Calculated properties

| crystal | symmetry | theory | result | expt. |
|---|---|---|---|---|
| triclinic HAsOBr2 | No. 2 | rev-vdW-DF2 | magnetic moment 0.00 μB per atom | - |
| trigonal UBe2N2 | No. 164 | r2SCAN meta-GGA | density 10.09 g/cm³; energy above competing phases 105 meV/atom; cohesive energy 5.65 eV/atom; states at Fermi level 0.14 per eV per atom | - |
| tetragonal TlNaSe2 | No. 140 | an optimally tuned hybrid (PBE-based) | tuned share of exact exchange at short range 26.8 %; spread of the Wannier function that it's tuned on 2.31 Å² | - |
| rhombohedral ordered SrSe0.5S0.5 | No. 166 | r²SCAN+rVV10 | density 4.13 g/cm³; energy above competing phases 6 meV/atom; cohesive energy 4.85 eV/atom | - |
| monoclinic LuCs3Br6 | No. 14 | DFT (PBE) | volume 45.2 Å³ per atom | - |
| CrVO4-type aluminum orthophosphate | - | HSE06 hybrid DFT | computed band gap 7.26 eV | AlPO4 (phase not stated): optical gap 8.1 eV |
| Th3P4-type Np3As4 | No. 220 | DFT (PBE) | largest atomic moment 3.06 μB; magnetisation 0.69 T; size of the spin polarisation at Fermi level 86 %; lead of parallel spins over the best other order 28 meV per magnetic atom | ordered moment 1.7 μB (for Np, 0 K, Mössbauer spectroscopy), saturation moment per atom 0.57 μB (magnetization) |
| orthorhombic CuLa2CsSe4 | No. 63 | r²SCAN+rVV10 | density 5.48 g/cm³; energy above competing phases -13 meV/atom; cohesive energy 4.86 eV/atom | - |
| monoclinic TaLaBa2O6 | No. 12 | r2SCAN meta-GGA | density 7.08 g/cm³; energy above competing phases -33 meV/atom | - |
| rhombohedral cupric sulfide | No. 160 | DFT (PBE) | magnetic moment 0.00 μB per atom | - |
| orthorhombic PbLaNa | No. 62 | r2SCAN meta-GGA | density 6.40 g/cm³; cohesive energy 3.17 eV/atom; states at Fermi level 0.037 per eV per atom | - |
| Y3IrI3 | P21/m | r2SCAN meta-GGA | formation energy -1.33 eV per atom | - |
| rhombohedral InBiTe3 | No. 160 | r²SCAN+rVV10 | magnetic moment 0.00 μB per atom | - |
| Ag(BF4)F | P4/n | r2SCAN meta-GGA | formation energy -2.33 eV per atom | - |
| hexagonal BeNb2GdB5 | No. 194 | r2SCAN meta-GGA | shear modulus 214 GPa; Young's modulus 486 GPa | - |
| triclinic AuHg2AgO4 | No. 2 | HSE06 hybrid DFT | computed band gap 1.71 eV | - |
| orthorhombic TiGe2O6 | No. 31 | r2SCAN meta-GGA | volume 9.7 Å³ per atom | - |
| rhombohedral Pt9Ca2B6 | No. 166 | r2SCAN meta-GGA | volume 15.0 Å³ per atom | - |
| hexagonal PtLaGe | No. 189 | r2SCAN meta-GGA | volume 22.3 Å³ per atom | - |
| hexagonal Pt3Ni2Eu | No. 191 | r2SCAN meta-GGA | volume 16.7 Å³ per atom | - |
| orthorhombic lanthanum manganese oxide | No. 62 | r²SCAN+U+rVV10 | magnetic moment 0.80 μB per atom | - |
| rhombohedral NiMn3Y2 | No. 166 | r2SCAN meta-GGA | formation energy -0.13 eV per atom | - |
| BeCO3 | Ama2 | G0W0 with the Bethe-Salpeter equation (from r²SCAN) | energy of the lowest direct exciton by G0W0 and the Bethe-Salpeter equation 6.97 eV; computed binding energy of the exciton that the optical gap counts 3.47 eV | - |
| tetragonal TiKF3 | No. 140 | r²SCAN+rVV10 | density 3.33 g/cm³; energy above competing phases 108 meV/atom; cohesive energy 4.85 eV/atom | - |
| tetragonal CuNa3C4 | No. 119 | r2SCAN meta-GGA | density 2.21 g/cm³; energy above competing phases 240 meV/atom; cohesive energy 4.46 eV/atom | - |
| tetragonal Au4Cs2SbP | No. 119 | HSE06 hybrid DFT | formation energy -0.42 eV per atom | - |
| tetragonal Ag2CsI2Cl | No. 123 | r²SCAN+rVV10 | volume 34.1 Å³ per atom | - |
| NaMo2O4 | P21/m | DFT (PBEsol) | volume 12.0 Å³ per atom | - |
| HfZrCo4 | F-43m | DFT (PBE) | density 10.26 g/cm³; energy above competing phases 1 meV/atom; cohesive energy 5.79 eV/atom; states at Fermi level 1.32 per eV per atom | - |
| hexagonal GaTc2C | No. 194 | r2SCAN meta-GGA | bulk modulus 195 GPa | - |
| rhombohedral lithium hexafluoroaurate | No. 148 | r2SCAN meta-GGA | share of the other modes' expansion at 300 K that stiffening modes cancel, by r2SCAN 0.0 % | - |
| rhombohedral Hf2LuNaO6 | No. 146 | HSE06 hybrid DFT | computed band gap 6.37 eV | - |